DFT results

| compound | case | method | Nb 4d AO contribution to the excess-electron MO (optimized anion) [%] | F 2p AO contribution to the excess-electron MO (optimized anion) [%] | residual weight of the relaxed anion's extra-electron orbital after projecting out the occupied free-atom shells [%] | r.m.s. radius of the attached electron's orbital in the geometry-optimised anion [Å] |
|---|---|---|---|---|---|---|
| gaseous NbF5(py) | name: pentafluoro(pyridine)niobium | ωB97M-V//ωB97X-D3(BJ) | 72 | 19 | 9 | 1.3 |